| Compound | Space group | Case | Theory | Remark | Result |
|---|---|---|---|---|---|
| Ti5Te4 | I4/m | Cl substituting for Te, 1 in 12 | HSE06 | - | electronic DOS in a window of about ±0.4 eV centered on the Fermi energy 0.569 states/eV per atom |
| NbPd₄ | I4/m, No. 87 | neutral missing Pd atom (v_Pd), 40-atom supercell | r²SCAN+SOC | - | electronic DOS in a window of about ±0.4 eV centered on the Fermi energy 0.706 states/eV per atom |
| Nb₄Mo₃Fe | Pmmm, No. 47 | Cr incorporated on the Mo sublattice (Cr_Mo) (14-fold site), 1 out of 12 | PBEsol | - | electronic DOS in a window of about ±0.4 eV centered on the Fermi energy 0.717 states/eV per atom; spin polarization around the Fermi energy 6.15 %; highest spin magnetic moment among all atomic sites 0.458 μ_B |
| MgZr₄Cu | P4/mmm, No. 123 | Ca incorporated on the Mg sublattice (Ca_Mg), 1 out of 4 | BLYP | - | electronic DOS in a window of about ±0.4 eV centered on the Fermi energy 0.927 states/eV per atom |
| BaLaZn2Si2 | P-3m1 | Mg substituting for Zn, 1 in 8 | PBEsol | - | electronic DOS in a window of about ±0.4 eV centered on the Fermi energy 0.543 states/eV per atom |
| Sc₂Pt₈As | P4/mmm, No. 123 | Ge incorporated on the As sublattice (Ge_As), 1 out of 4 | HSE06 | - | electronic DOS in a window of about ±0.4 eV centered on the Fermi energy 0.321 states/eV per atom |
| Sc₃MnAl₃Si₂ | P31m, No. 157 | neutral Si-on-Al antisite defect (Si_Al), 27-atom supercell | LDA | not the ground state | electronic DOS in a window of about ±0.4 eV centered on the Fermi energy 0.577 states/eV per atom; spin polarization around the Fermi energy -38.86 %; total magnetization of the cell 2.774 μ_B; highest spin magnetic moment among all atomic sites 1.333 μ_B |
| Hf₃Se₄Te₂ | P3m1, No. 156 | neutral missing Te atom (v_Te) (site 2 of 2), 36-atom supercell | TM | - | electronic DOS in a window of about ±0.4 eV centered on the Fermi energy 0.281 states/eV per atom |
| SrLa2Ag | P4mm | Ba substituting for Sr, 1 in 8 | r²SCAN+SOC | - | electronic DOS in a window of about ±0.4 eV centered on the Fermi energy 1.168 states/eV per atom |
| MnFeAs | F4̄3m, No. 216 | Mg incorporated on the Mn sublattice (Mg_Mn), 1 out of 8 | r²SCAN+rVV10 | doubtful: the run may have ended in a false, metastable or unconverged electronic or spin state | electronic DOS in a window of about ±0.4 eV centered on the Fermi energy 0.662 states/eV per atom; spin polarization around the Fermi energy -2.53 %; total magnetization of the cell 37.51 μ_B; highest spin magnetic moment among all atomic sites 3.635 μ_B |
| Sc5Pd2Au | I4/mcm | Zr substituting for Sc (12-fold site), 1 in 20 | HSE06 | - | electronic DOS in a window of about ±0.4 eV centered on the Fermi energy 0.732 states/eV per atom |
| theta-TaN | P-6m2 | Cd substituting for Ta, 1 in 18 | r2SCAN | - | electronic DOS in a window of about ±0.4 eV centered on the Fermi energy 0.179 states/eV per atom |
| Sr2Rh4CuSb3 | P-4m2 | neutral Kr interstitial, 30-atom cell | PBEsol | doubtful: it relaxed to a cell whose proportions differ from the given one's by over 8% | electronic DOS in a window of about ±0.4 eV centered on the Fermi energy 0.600 states/eV per atom |
| ScCr₂Pd₉ | P4/mmm, No. 123 | neutral missing Pd atom (v_Pd) (site 3 of 4), 48-atom supercell | mTASK | not the ground state | electronic DOS in a window of about ±0.4 eV centered on the Fermi energy 0.881 states/eV per atom; spin polarization around the Fermi energy 39.74 %; highest spin magnetic moment among all atomic sites 3.955 μ_B |
| Ga₃N₂As | P3m1, No. 156 | neutral missing N atom (v_N) (site 3 of 4), 36-atom supercell | HISS | - | electronic DOS in a window of about ±0.4 eV centered on the Fermi energy 0.109 states/eV per atom |
| Au8CuIn2 | Immm | neutral Au-on-In antisite, 33-atom cell | r²SCAN+SOC | - | electronic DOS in a window of about ±0.4 eV centered on the Fermi energy 0.310 states/eV per atom |